We ran r2SCAN on HSE06 geometries on the Sc_Si–F_C complex in 4H-SiC (4H polytype, charge +1, spin 1/2, on the hexagonal site of C and the quasi-cubic site of Si, about Cs symmetry, nucleus: Sc with 4 C at 2.08 to 2.94 Å and 1 F at 2.12 Å, part of the defect, 3.0 Å from the atom with the most spin) (remark: not checked against measurements) and found that its nuclear quadrupole coupling constant of ⁴⁵Sc is -15.1 MHz. We ran r2SCAN on HSE06 geometries on the V_O–Sc_Hf complex in m-HfO₂ (charge +2, spin 1/2, on the O site with 3 Hf at a mean 2.08 Å, about C1 symmetry, nucleus: Sc with 6 O at 2.04 to 2.17 Å, part of the defect, 2.17 Å from the atom with the most spin) (remark: not checked against measurements) and found that its nuclear quadrupole coupling constant of ⁴⁵Sc is -31.5 MHz. When F on O's site next to Sc on Mg's site in MgO in Fm-3m (charge +1, spin 1/2, about C2v symmetry, nucleus: Sc with 5 O at 2.12 to 2.20 Å and 1 F at 2.26 Å, part of the defect and with the most spin) is calculated with r2SCAN on HSE06 geometries (remark: not checked against measurements; the sign means little, as η is near 1), the nuclear quadrupole coupling constant of ⁴⁵Sc is -14.4 MHz. When B on Ga's site next to Sc on Ga's site in wurtzite GaN in P63mc (charge +1, spin 1/2, about Cs symmetry, nucleus: Sc with 4 N at 2.05 to 2.16 Å, part of the defect, 3.17 Å from the atom with the most spin) is calculated with PBEsol on HSE06 geometries (remark: not checked against measurements), the nuclear quadrupole coupling constant of ⁴⁵Sc is -10.8 MHz.